First-principles data

r2SCAN+D3(BJ)-ATM gives kappa-Al$_2$O$_3$ ((001) in-plane biaxial strain of -2%) a directional harmonic mean hole mass ⟨1/m$_h$*⟩⁻¹ of 2.430 m_e, an E$_{strain}$ of 10.84 meV atom⁻¹ and an average of the two in-plane principal stresses (tension taken as positive) of -9.917 GPa.

DFT (PBEsol) gives Si$_2$Ta$_2$TiZr (Amm2) (at 12 GPa) a computed band-gap energy of 0.00 eV.

DFT (PBE) gives O$_3$PbTi (Pm$\bar{3}$m) a directional harmonic mean hole mass ⟨1/m$_h$*⟩⁻¹ of 0.446 m_e.

DFT (PBEsol) gives Al$_2$O$_6$SrTa (P4/mmm) (at 2 GPa) an a of 3.670 Å, a c lattice constant of 7.238 Å, a calculated density of 7.128 g/cm³, an average nearest-neighbour interatomic distance of 1.956 Å and a ⟨d⟩ from the Ta site to its 12 NNs of 2.465 Å.